First-principles data

With r²SCAN on r²SCAN+rVV10 geometries, we obtain for free-standing Al$_{2}$O$_{3}$(001) (θ parent phase, C2/m, thickness of 6 cation layers) (indexed on a 11.8 × 2.9 × 5.6 Å cell, 2×1 cell, with 3 H2O taken up on each face per 34 Å² cell) (remark: the same calculation in r2SCAN+rVV10 missed its lab check) an energy change from the bare film (per H2O taken up, negative if favorable) of -1.828 eV. With PBE0-D3(BJ)/SMD//B3LYP-D4, we obtain for the aqueous Si(OH)$_{3}$-H + H2O reaction (Si–H cleavage assisted by NH$_{3}$) (3 further explicit waters, etchant at 1 mol/L, an alternative to the lowest path found, associative path) (remark: this method missed its lab check) a Gibbs energy barrier at 25 °C (largest rise from the reactants or any minimum reached first) of 73.7 kJ/mol. Calculations on the recoil ejection of Ga from the surface of GaN(0001) with 0.75 ML Cl (three per four top-layer Ga atoms) (kick along the outward normal to the Ga atom, which has 3 Ga-N and 2 Ga-Cl bonds to the surface and lies 2.12 Å below the highest atom, 1.05 nm² cell at 0 K, one trajectory after a recoil of 7.093 eV) with r²SCAN molecular dynamics (remark: may be off, as the trajectory didn't conserve energy well) yield a gain in potential energy (at 13.47 fs) of 1.14 eV, a gain in potential energy (at 25.66 fs) of 2.92 eV, a gain in potential energy (at 48.11 fs) of 3.90 eV, a gain in potential energy (at 81.8 fs) of 5.34 eV, a gain in potential energy (at 123.9 fs) of 5.57 eV and a gain in potential energy (at 180.04 fs) of 5.47 eV. With PBEsol on rescaled r²SCAN geometries, we obtain for the Si-Cl pair (Si on Ru's site and Cl off-centre on a vacant Ru site) in Ru [P63/mmc] (96-site supercell, 3.16 Å apart, on lattice sites 2.65 Å apart, sharing no host neighbours, Cl beside 3 Ru) (remark: the same calculation in r2SCAN missed its lab check on indium's pairs in Cu and Ag; may include binding to the vacancy beside Cl; the interaction reaches far, so further shells and periodic images may matter) a binding energy (positive if they attract) of 0.328 eV. With ωB97X-D3(BJ), we obtain for gaseous TaCl4(hfac) (name: tetrachloro(hexafluoroacetylacetonato)tantalum) a largest Cl-Ta-O angle of 170 degrees and a O-Ta-O angle of 79 degrees. Calculations on bond cleavage in SiBrN(CH$_{3}$)$_{2}$* to yield N(CH$_{3}$)$_{2}$* and SiBr* on the Si-terminated HfSi(210) slab (bulk cell with b < c < a) with harmonic transition-state theory on rev-vdW-DF2 (remark: this method missed its lab check on barriers) yield a log10 of the forward rate constant in s⁻¹ (200 °C) of 4.8, a log10 of the forward rate constant in s⁻¹ (300 °C) of 6.4, a log10 of the forward rate constant in s⁻¹ (400 °C) of 7.5 and a log10 of the backward rate constant in s⁻¹ (300 °C, per site at unit coverages) of 9.0. Calculations on adsorbed CH$_{2}$C(C)CH$_{2}$ on Al-terminated NiAl(100) with rev-vdW-DF2 yield a net Bader charge on the adsorbate of -2.64 e, a work function change on adsorption (one adsorbate per 1.0 nm²) of 0.00 eV and a highest harmonic wavenumber of the adsorbate of 3058 cm-1. With PBEsol (partly with r²SCAN force constants) + T-matrix and Boltzmann transport, we obtain for Cd substituting for Si (Cd$_{Si}$) in 4H-SiC (4H polytype, hexagonal (h) Si site, charge +1, 3 unpaired electrons, no free-carrier scattering, 1e20 defects/cm³, averaged over directions) (remark: the same calculation in r2SCAN missed its lab check on dopants that give free carriers; the defect's scattering is probably a little low; leaves out scattering by the defect's spin or reorientation; from a small supercell, whose images affect the defect strongly; sensitive to a small gap between the defect's levels) a reduction of the lattice thermal conductivity at 300 K of 66 % and an added thermal resistivity at 300 K of 4.5 m K/kW. Calculations on a Si–W defect pair (Si$_{Hf}$–W$_{Hf}$) in m-HfO$_{2}$ (net spin 0 μB at charge +2 and 1 μB at charge +1) with DD-r²SCAN (remark: from an extrapolated curve; such barriers missed their lab check, and real ones can be far lower) yield a classical capture barrier from the configuration-coordinate curves (electron capture at charge +2) of 1.21 eV. Calculations on the antimony recoil atom in Sb$_{2}$Te$_{3}$ (tetradymite structure, bonded to 6 Te, 140-atom cell at 0 K, at r2SCAN+rVV10's lattice, kicked about 3° off the line of one of its bonds, towards that neighbour, 3° from pointing at a bonded neighbour, 54° from the c axis, on a line that passes 0.1 Å from the Te atom 3.0 Å ahead, one trajectory after a recoil of 14.3 eV) with r²SCAN molecular dynamics yield a potential energy over the perfect crystal's (at 862.8 fs) of 6.37 eV and a potential energy over the perfect crystal's (at 1290.3 fs) of 5.12 eV. With r²SCAN+rVV10, we obtain for cubic rocksalt (B1) Al$_{0.67}$Sc$_{0.33}$N with zinc and hafnium substituting 4.17% and 4.17% of the cations, respectively (stress-free, one quasi-random Al28Sc16Hf2Zn2N48 cell) a mean Bader charge of Al of 2.52 e, a mean Bader charge of Sc of 1.89 e, a mean Bader charge of Zn of 1.14 e, a mean Bader charge of Hf of 2.41 e and a mean Bader charge of N of -2.25 e. Calculations on the gas-phase protolysis Ru(CH3O)F4 + CH3OH → Ru(CH3O)2F3 + HF with ωB97X-D3(BJ) (remark: a ground state's spin is unsure) yield a reaction entropy at 298 K and 1 bar of -36.3 J/(mol K) and a zero-point contribution to the reaction enthalpy of -3.8 kJ/mol. With r²SCAN on r²SCAN+rVV10 geometries, we obtain for a surface O atom (bonded to H and 3 La; donating an H bond to S; 0.7 Å below the adsorbate-free surface's top heavy atom) beside reacted H2S (split into SH (on La) and H (on O)) on hydroxylated h-La$_{2}$O$_{3}$(0001) with 10.0 OH nm⁻² (coverage 0.83 per nm²) (remark: one of several forms of this termination; the surface is metastable, as it has a lower form; other products may be lower; a little less sure, as it converged slowly) a Bader charge of O (with the core hole, counting its charge) of -0.95 e. With ωB97M-V/C-PCM//B3LYP-D4, we obtain for the aqueous cleavage of the Si-N bond of Si(OH)3-NHSiH3 (a cluster model of silicon nitride) by acid hydrolysis with H3O⁺ (4 further explicit waters, etchant at 1 mol/L, associative path) (remark: this method missed its lab check; ωB97M-V's Si-N barriers are far below those from measured etch rates) a Gibbs energy barrier at 25 °C (largest rise from the reactants or any minimum reached first) of 33.1 kJ/mol and a log10 of the Eyring rate per bond in s⁻¹ (25 °C, 1 mol/L of etchant) of 7.0. Calculations on a cluster of 4 magnesium atoms on bare NiSi(010), Pnma setting with b the shortest axis (lowest form found, unreacted with the surface) with r²SCAN+rVV10 (remark: this method missed its lab check; a larger cell may hold a lower, longer shape; the thin slab distorts; the surface is metastable, as it has a lower form) yield a binding energy per atom against isolated adatoms (positive if bound) of -0.17 eV, an energy to detach one atom as an isolated adatom of -0.62 eV, an energy per atom relative to the bulk metal of -0.70 eV, a binding energy per atom against free atoms (positive if bound) of 2.52 eV and an energy to split into adsorbed clusters of 2 and 2 atoms of -0.58 eV. With r²SCAN+rVV10, we obtain for the etch step (*Si)(*SiF)2SiF + NH3(g) → (*Si)(*SiF)2Si(NH2) + HF(g) (NH3 replacing F) on Si(110), with one F on each top Si atom (1.25 nm² cell) a change in the cell's outward dipole (after the step, with any gaseous product gone, from the surface before the step) of 0.21 e Å. Calculations on the gas-phase protolysis YCp3 + HCl → YCp2Cl + CpH with transition-state theory with Eckart tunneling on r²SCAN-D4//ωB97X-D3(BJ) (remark: the same calculation in ωB97M-V missed its lab check on rates; overstated, as the saddle lies below the reactants) yield a log10 of the rate constant in cm³ molecule⁻¹ s⁻¹ (100 °C, high-pressure limit) of -9.6, a log10 of the rate constant in cm³ molecule⁻¹ s⁻¹ (200 °C, high-pressure limit) of -10.1, a log10 of the rate constant in cm³ molecule⁻¹ s⁻¹ (300 °C, high-pressure limit) of -10.4 and a log10 of the rate constant in cm³ molecule⁻¹ s⁻¹ (400 °C, high-pressure limit) of -10.7. With HSE06 on r²SCAN geometries, we obtain for an O atom (bonded to 3 In; 2.68 Å from the defect) at an O vacancy holding one H (charge +1; as H on metal; the missing O was bonded to 4 In; nearest metals In at 2.1 Å, In at 2.3 Å, In at 2.3 Å, In at 2.5 Å and In at 3.1 Å) in amorphous multicomponent oxide with In, Ga and Zn cations in a mole ratio of 3:1:1 (remark: such values missed their lab check; a learned potential made the glass) a quadrupole coupling C_Q of ¹⁷O of 6.15 MHz. Calculations on CdTe (F-43m) with Li on 1.56% of the Cd sites (2.3×10²⁰ cm⁻³) (periodic array of neutral dopants, at the undoped r2SCAN+rVV10 lattice, no spin-orbit coupling) with DFT-r2SCAN (remark: not checked against measurements) yield a Fermi level below the valence band edge (undoped host with as many holes in rigid bands) of 0.081 eV and a density of states at the Fermi level (undoped host with as many holes in rigid bands) of 4.3e+21 per eV per cm³. Calculations on NbN [Fm-3m] (under a constant hydrostatic tension of 2 GPa, in tension along [111], other stresses relaxed, stress and strain counted from the hydrostatic state) with RPBE (remark: in r2SCAN the structure is unstable, or nearly so, even before it's strained) yield a true tensile stress (at 15% tensile strain) of 23.8 GPa, a true tensile stress (at 17.5% tensile strain) of 30.1 GPa, a true tensile stress (at 20% tensile strain) of 36.9 GPa, a true tensile stress (at 22.5% tensile strain) of 44.1 GPa, a true tensile stress (at 25% tensile strain) of 51.1 GPa and a true tensile stress (at 27.5% tensile strain) of 57.7 GPa. With ωB97M-V/SMD//B3LYP-D4, we obtain for the aqueous cleavage of the Ge-H bond of GeH(SiH3)2-H (a cluster model of SiGe) by F⁻ with NH4⁺ (3 further explicit waters, etchant at 1 mol/L, its parts already together, direct path with no adduct) (remark: this method missed its lab check) an electronic energy of the reactant complex relative to the separated reactants of -24.2 kJ/mol, an electronic energy of the transition state relative to the separated reactants (Ge-F forms, Ge-N forms, Ge-H breaks and H transfer) of 105.1 kJ/mol and an electronic energy of the product complex relative to the separated reactants of 17.3 kJ/mol. Calculations on Ca on Al's site in InAl3P4 [P-43m] (an ordered alloy) with DFT-r2SCAN yield a Bader charge of the Ca atom (defect charge -1) of 1.42 e. With rev-vdW-DF2, we obtain for an ordered monolayer of the carboxylic acid C7H5F9O2 (R-COOH → RCOO* + ½ H2, R = 1H,1H,2H,2H-perfluorohexyl) on bare (100)-oriented copper surface (3.16 molecules per nm², 1 per cell) (remark: this kind of calculation missed its lab check; such tilts were far too large) a tilt of the tails from the surface normal of 49 degrees. With G₀W₀@r²SCAN + r²SCAN relaxation energies, we obtain for P substituting for Se (P$_{Se}$) in MgZn$_{3}$Se$_{4}$ [#215] (an ordered alloy) (remark: a charge may not be stable; may be too deep; the host's gap may be too narrow; not converged with the cell's size; not checked against measurements) a transition level above valence band (+2/+1) of -0.01 eV. Calculations on Au on Zr's site in monoclinic ZrO2 [P21/c] (charge -2, spin 1/2, about C1 symmetry, nucleus: O with 2 Zr at 2.00 to 2.09 Å and 1 Au at 2.08 Å, 2.08 Å from the atom with the most spin) with r²SCAN on HSE06 geometries yield a quadrupole coupling eQVzz/h of ¹⁷O of -3.70 MHz and a net spin on the atom (in its Voronoi cell) of 0.114 electrons. Calculations on a C atom (in a molecule with no bond to the surface; bonded to 2 O and C) of intact adsorbed EtCOOH on α-cristobalite SiO2(101) with 2.4 OSiMe3 and 2.4 OH per nm² (coverage 0.61 per nm²) with r²SCAN+rVV10 (remark: one of several forms of this termination; at best metastable, as a reacted form is lower) yield a shortest bond length C-O of 1.22 Å, a longest bond length C-O of 1.33 Å, a bond length C-C of 1.50 Å and a height above the adsorbate-free surface's top heavy atom of -0.8 Å. Calculations on a single Co adatom on two layers of pseudomorphic Ag on Mo(110) with r²SCAN+rVV10 (remark: this method missed its lab check on metal adatoms; a lower site may have been missed; probably depends on the cell's size; the added element's arrangement is assumed; one such structure, met by chance) yield an adsorption energy from the free atom, once it has entered or rearranged the surface of -2.906 eV. With HISS, we obtain for a Si vacancy near the interface of Si4O5N2 on Si(001) (7.7 Å into the Si from interface 1, at a site bonded to 4 Si, Fermi level at the VBM of Si, against Si) (remark: one site in one model; a broken-symmetry spin state; not checked against measurements) a formation energy (charge 0) of 4.27 eV. Calculations on a single Pt adatom on Ir(111) with both in-plane lattice constants reduced by 3% with transition-state theory on RPBE with r²SCAN+rVV10's prefactor (remark: not checked against measurements) yield a rate per path of hopping in the easiest direction (25 °C) of 1.1e+08 s⁻¹, a rate per path of hopping in the easiest direction (100 °C) of 7.9e+08 s⁻¹, a rate per path of hopping in the easiest direction (250 °C) of 7.1e+09 s⁻¹ and a rate per path of hopping in the easiest direction (400 °C) of 2.4e+10 s⁻¹. Calculations on a proton bound to O at the head-to-tail 90° domain wall on (011) in polar orthorhombic (Pca21) Hf0.5Zr0.5O2 (a twin that exchanges b and c, by the operation (a,c,b), cations ordered in planes that alternate along a, charge +1, defect at (0.25, 0.75, 0.75) of the non-polar parent's cell, 3-fold O site, one defect per 75 Å² of wall) with r²SCAN+rVV10 (remark: not checked against measurements; the periodic cell distorts the wall's potential step; the wall slides freely from some places; the wall is held partway through a step, so it depends on the defects' spacing; uncorrected for its images' field, which can attract the wall) yield a binding energy to the wall (positive if they attract) of 0.259 eV. With DFT-r2SCAN, we obtain for a Ga vacancy near the interface of pseudomorphic Al0.5Ga0.5N on GaN(0001) (1.6 Å into the GaN from interface 2, the N face, (000-1), of GaN against Al0.5Ga0.5N, at a site bonded to 4 N) (remark: one site in one model; one charge is only metastable; the defect moves or rebonds away from this site; a broken-symmetry spin state; the same calculation in HSE06 missed its lab check) a transition level above valence band of GaN (+2/+1) of -0.14 eV. With DFT-PBEsol, we obtain for the band of the Si-O stretch of OH bonded to Si (3 modes per cell) at the reacting site after the step O-H* + Hf(NMe2)4 → O-Hf(NMe2)3* + HNMe2 on (0001) surface of β-Si$_{3}$N$_{4}$ bearing 6.0 OH and 6.0 NH per square nanometer (1.5 nm² cell) (remark: not checked against measurements; the product may have lower forms) an infrared intensity (per cell, field normal to the surface) of 27 km/mol.